Simulation summary

I-42d ZnSnP2(100) on F-43m ZnS(100), fit 2; HSE06 (remark: not checked against measurements); hole barrier from ZnSnP2 into ZnS: 1.64 eV; electron barrier from ZnS into ZnSnP2: -0.04 eV
rhombohedral Pt3Te4(0001)/cubic SiC2N4(100) interface; r²SCAN+rVV10 with HSE06 band edges (remark: this method failed a lab check: a barrier's change between two metals on one substrate); barrier height ΦBn: 3.34 eV; barrier height ΦBp: 2.22 eV
trigonal SrZn2P2(0001) on monoclinic Y2SiO5(10-1); r²SCAN+rVV10 with HSE06 band edges; hole barrier from SrZn2P2 into Y2SiO5: 3.60 eV; electron barrier from Y2SiO5 into SrZn2P2: -1.51 eV
film of tetragonal CuAl2(110) on α-GaGeTe(0001); r²SCAN+rVV10; closest atomic contact across the interface: 2.80 Å; interfacial dipole energy: 0.28 eV
R-3m Bi2GeTe4(0001) on Fm-3m Li2O(111); r²SCAN+rVV10; interface separation energy: 0.29 J/m^2; closest atomic contact across the interface: 2.88 Å; interfacial dipole energy: 0.52 eV
orthorhombic YCuS2(101) on orthorhombic Na2S5(001); r²SCAN+rVV10 with HSE06 band edges; hole barrier from YCuS2 into Na2S5: 0.27 eV; electron barrier from Na2S5 into YCuS2: 0.14 eV
BaTiO3/Ba0.5Sr0.5TiO3 heterojunction grown on SrTiO3(001); a dielectric-dependent hybrid + SOC; hole barrier from BaTiO3 into Ba0.5Sr0.5TiO3: 0.017 eV; calculated band gap of BaTiO3: 3.203 eV; calculated band gap of Ba0.5Sr0.5TiO3: 3.300 eV
PdSn/c-BN(110) stack; r2SCAN; interface energy: 3.76 J/m^2
Mo0.75W0.25Se2 on HfSe2; r²SCAN+rVV10 with HSE06 band edges; electron barrier from HfSe2 into Mo0.75W0.25Se2: 0.962 eV
IrSn/4H-SiC(000-1) stack; r²SCAN with HSE06 band edges (remark: this method failed its lab check); barrier height ΦBn: 1.46 eV; barrier height ΦBp: 1.68 eV
SiO2 with a Pt3Zr metal gate; r2SCAN (remark: a learned potential made the glass); EWF: 4.509 eV; work function of the metal surface exposed by separating the interface: 4.523 eV; unrelaxed work of adhesion: 0.862 J/m^2
film of rhombohedral MgTiO3(0001) on rhombohedral Sb2Te2Se(0001); r²SCAN+rVV10; interface separation energy: 0.41 J/m^2; closest atomic contact across the interface: 3.05 Å; interfacial dipole energy: -0.15 eV
tetragonal InGaSb2(100) [zincblende (110)] on chalcopyrite CuInTe2(110); r²SCAN+rVV10 with dielectric-dependent hybrid r²SCAN band edges (remark: not checked against measurements); hole barrier from InGaSb2 into CuInTe2: 0.38 eV; electron barrier from CuInTe2 into InGaSb2: -0.35 eV
IrSn/ZnO(000-1) stack; r2SCAN; interface energy: 0.60 J/m^2
cubic ZrN(100)/hexagonal MgTe(10-10) interface; r²SCAN+rVV10 with HSE06 band edges (remark: this method failed a lab check: a barrier's change between two metals on one substrate); barrier height ΦBn: 0.84 eV; barrier height ΦBp: 2.28 eV
film of face-centered cubic Au(111) on rhombohedral RbIO3(11-20); r²SCAN+rVV10 (remark: this method failed a lab check: work of separation); interface separation energy: 0.48 J/m^2